First-principles data

DFT (PBEsol) run on Mg3Hg2S5 (I-4m2), on the lattice of Mg3Hg2Se5 finished: bulk modulus K = 30 GPa
r2SCAN meta-GGA run on CsCl-type RhIn (Pm-3m, cubic), (110) in-plane biaxial strain of +1% finished: D_calc = 10.85 g/cm^3, average nearest-neighbor distance = 2.768 angstrom, d_min(Rh–first shell) = 2.768 angstrom, maximum distance from Rh to its first-shell neighbors = 2.807 angstrom, (110) out-of-plane strain = -1.135 %
DFT-LDA run on rhombohedral Ga2S2Te (R-3m, rhombohedral) finished: mean atomic volume = 21 A^3/atom
HSE06 hybrid DFT run on orthorhombic ordered Mg0.5Zn0.5Te (Pmn21, orthorhombic), +3% [100] uniaxial strain, lateral dimensions fixed finished: calculated VBM–CBM gap = 2.4 eV
DFT (PBEsol) run on cubic MoCo4Pt (F-43m, cubic), (001) in-plane biaxial strain of +2% finished: elastic strain energy = 12.11 meV/atom, avg. in-plane stress (+ = tension) = 7.884 GPa
optB86b-vdW run on Pt2CoAl2 (I4/mmm), on the lattice of Ru2CoAl2 finished: total magnetic moment per atom = 0.3 μB per atom
PET-OMat-S (machine-learned potential) run on orthorhombic CsCoS2 (Immm, orthorhombic), (100) in-plane biaxial strain of -0.75% (remark: doubtful: it relaxed to a cell whose proportions differ from the given one's by over 8%) finished: elastic strain energy = 0.453 meV/atom, avg. in-plane stress (+ = tension) = -0.321 GPa
PET-OMat-S (machine-learned potential) run on tetragonal Fe4CoPt3 (P4/mmm, tetragonal) finished: softest optical mode frequency at q = 0 (negative if unstable) = 53.64 cm^-1
HSE06 hybrid DFT run on orthorhombic GaInPAs (Pmm2, orthorhombic) finished: maximum distance from P to its first-shell neighbors = 2.543 angstrom
HSE06 hybrid DFT run on triclinic InScBrI3 (P1, triclinic), in the AuScBrI3 lattice finished: calculated smallest valence-to-conduction band gap at the same k-point = 2.007 eV
r2SCAN meta-GGA run on tetragonal MgPt2Al (P4/mmm, tetragonal) finished: mean atomic volume = 15 A^3/atom
r2SCAN meta-GGA run on cubic RuPt3 (Pm-3m, cubic) finished: elastic tensor component C44 = 138.1 GPa, ν_H = 0.329, longitudinal wave velocity of the polycrystalline aggregate = 4.776 km/s, polycrystalline transverse sound velocity = 2.412 km/s, Debye temperature derived from elastic moduli = 327.3 K
PET-OMat-S (machine-learned potential) run on tetragonal SnInO4 (I-4m2, tetragonal), (110) in-plane biaxial strain of -1.2% finished: elastic strain energy = 1.353 meV/atom, avg. in-plane stress (+ = tension) = -1.138 GPa
r2SCAN meta-GGA run on monoclinic Cu2B2S3Se (Pc, monoclinic) finished: formation energy from the elements = -0.4 eV per atom
HSE06 hybrid DFT run on monoclinic Au8InSn2 (C2/m, monoclinic) finished: formation energy from the elements = 0.0 eV per atom
r2SCAN+D3(BJ) run on orthorhombic C2Cl4N3P (Cmcm, orthorhombic), (010) in-plane biaxial strain of +0.75% finished: calculated smallest valence-to-conduction band gap at the same k-point = 3.986 eV